Simulation summary

r2SCAN with HSE06 band edges predicts that interstitial O in Ca3MgO4 in Cmmm (remark: further charges may be stable) has a N_unpaired (q = +1) of 1, a N_unpaired (q = 0) of 0.00 and a N_unpaired (q = -2) of 0.00. r2SCAN+rVV10 with HSE06 band edges gives S on Hg's site in MgHg3S4 in P-43m a N_unpaired (q = +3) of 1, a N_unpaired (q = +2) of 0.00, a N_unpaired (q = +1) of 1, a N_unpaired (q = 0) of 0.00, a N_unpaired (q = -1) of 1 and a N_unpaired (q = -2) of 0.00. r2SCAN+rVV10 with HSE06 band edges predicts that interstitial arsenic in stibioclaudetite (SbAsO3) (remark: further charges may be stable) has a N_unpaired (q = +3) of 0.00, a N_unpaired (q = +1) of 0.00, a N_unpaired (q = 0) of 1 and a N_unpaired (q = -1) of 0.00. r2SCAN+rVV10 with HSE06 band edges predicts that Te on Zn's site in Mg3ZnTe4 in P-43m has a N_unpaired (q = +2) of 0.00, a N_unpaired (q = +1) of 1, a N_unpaired (q = 0) of 0.00, a N_unpaired (q = -1) of 1 and a N_unpaired (q = -2) of 0.00. r2SCAN with HSE06 band edges predicts that silver substituting for hafnium in m-hafnia has a N_unpaired (q = +1) of 0.00, a N_unpaired (q = 0) of 1, a N_unpaired (q = -1) of 0.00, a N_unpaired (q = -2) of 1 and a N_unpaired (q = -3) of 0.00. r2SCAN with HSE06 band edges gives aluminum substituting for silicon in larnite (dicalcium silicate) a N_unpaired (q = 0) of 1 and a N_unpaired (q = -1) of 0.00. r2SCAN with HSE06 band edges predicts that antimony substituting for tin in chalcopyrite SnBeAs2 has a N_unpaired (q = +1) of 0.00, a N_unpaired (q = 0) of 1 and a N_unpaired (q = -1) of 0.00. r2SCAN with HSE06 band edges predicts that carbon substituting for oxygen in triclinic Ba2P2TeO9 in P-1 (Wyckoff site 2i, x = 0.47, y = 0.7, z = 0.81) has a N_unpaired (q = +4) of 0.00, a N_unpaired (q = +2) of 0.00, a N_unpaired (q = +1) of 1, a N_unpaired (q = -1) of 1 and a N_unpaired (q = -2) of 0.00. r2SCAN+rVV10 with HSE06 band edges gives antisite gallium on the silver sublattice in chalcopyrite AGSe (remark: further charges may be stable) a N_unpaired (q = +2) of 0.00, a N_unpaired (q = +1) of 1 and a N_unpaired (q = 0) of 0.00. r2SCAN with HSE06 band edges gives Mn on Sr's site in Sr3B2S6 in C2/c (site 8f at 0.16 0.49 0.59) a N_unpaired (q = +1) of 4, a N_unpaired (q = 0) of 5, a N_unpaired (q = -1) of 4 and a N_unpaired (q = -2) of 3. r2SCAN with HSE06 band edges predicts that antisite sulfur on the aluminum sublattice in orthorhombic Al5As3S3 in Pmm2 (1a site at (0, 0, 0)) has a N_unpaired (q = +1) of 0.00, a N_unpaired (q = 0) of 1, a N_unpaired (q = -1) of 0.00 and a N_unpaired (q = -3) of 0.00. r2SCAN with HSE06 band edges gives lanthanum substituting for calcium in rhombohedral MgCaSe2 in R-3m (remark: further charges may be stable) a N_unpaired (q = +1) of 0.00 and a N_unpaired (q = 0) of 1. r2SCAN with HSE06 band edges predicts that aluminum substituting for germanium in orthorhombic magnesium germanium nitride in Pna21 (remark: further charges may be stable) has a N_unpaired (q = 0) of 1 and a N_unpaired (q = -1) of 0.00. r2SCAN with HSE06 band edges gives antisite sulfur on the zinc sublattice in 4H-zinc sulphide (2b position, fractional coordinates 1/3, 2/3, 0.25) a N_unpaired (q = +2) of 0.00, a N_unpaired (q = +1) of 1, a N_unpaired (q = 0) of 0.00, a N_unpaired (q = -1) of 1 and a N_unpaired (q = -2) of 0.00. r2SCAN with HSE06 band edges gives interstitial zinc in orthorhombic ordered Mg0.75Zn0.25O in Cmmm (remark: further charges may be stable) a N_unpaired (q = +2) of 0.00 and a N_unpaired (q = +1) of 1. r2SCAN+rVV10 with HSE06 band edges gives fluorine substituting for selenium in orthorhombic GeAsSe in Pnna a N_unpaired (q = +1) of 0.00, a N_unpaired (q = 0) of 1 and a N_unpaired (q = -1) of 0.00. r2SCAN+rVV10 with HSE06 band edges predicts that Pb vacancy in Na2PbI4 in Cmmm has a N_unpaired (q = +1) of 1, a N_unpaired (q = 0) of 0.00, a N_unpaired (q = -1) of 1 and a N_unpaired (q = -2) of 0.00. r2SCAN with HSE06 band edges gives aluminum substituting for zinc in monoclinic BaZn2As2O8 in P21/c (4e site (0.08, 0.69, 0.06)) a N_unpaired (q = +1) of 0.00, a N_unpaired (q = 0) of 1 and a N_unpaired (q = -1) of 0.00. r2SCAN with HSE06 band edges gives Sc on Mg's site in SrMgF4 in Cmc21 a N_unpaired (q = +1) of 0.00, a N_unpaired (q = 0) of 1 and a N_unpaired (q = -1) of 0.00. r2SCAN with HSE06 band edges gives fluorine substituting for oxygen in rhombohedral lithium niobite (LiNbO2) in R3m (3a site at (0, 0, 0.42)) (remark: further charges may be stable) a N_unpaired (q = +1) of 0.00, a N_unpaired (q = 0) of 1 and a N_unpaired (q = -1) of 0.00. r2SCAN+rVV10 with HSE06 band edges gives an oxygen vacancy in monoclinic PdGeO4 in C2/m (Wyckoff site 4i, x = 0.11, y = 0, z = 0.38) (remark: further charges may be stable) a N_unpaired (q = +2) of 0.00, a N_unpaired (q = +1) of 1 and a N_unpaired (q = 0) of 0.00. r2SCAN with HSE06 band edges gives C on O's site in MgSO4 in Pnma (site 8d at 0.12 0.07 0.34) a N_unpaired (q = +2) of 0.00, a N_unpaired (q = +1) of 1, a N_unpaired (q = 0) of 0.00, a N_unpaired (q = -1) of 1 and a N_unpaired (q = -2) of 0.00. r2SCAN+rVV10 with HSE06 band edges gives a cadmium vacancy in orthorhombic ordered Mg0.5Cd0.5Te in Pmc21 (remark: further charges may be stable) a N_unpaired (q = +2) of 0.00, a N_unpaired (q = -1) of 1 and a N_unpaired (q = -2) of 0.00. r2SCAN with HSE06 band edges gives Y vacancy in YScO2Se in P21/m (remark: further charges may be stable) a N_unpaired (q = +1) of 0.00, a N_unpaired (q = -1) of 0.00, a N_unpaired (q = -2) of 1 and a N_unpaired (q = -3) of 0.00.